DFT-r2SCAN predicts that Au2NbZr5 (P-4m2, no. 115) (remark: without LO-TO splitting) has a highest zone-center phonon frequency of 257 cm-1. DFT-HSE06 gives La2O2Zn (I4/mmm, no. 139) a lowest optical phonon at the zone centre (negative if imaginary) of 66.79 cm⁻¹.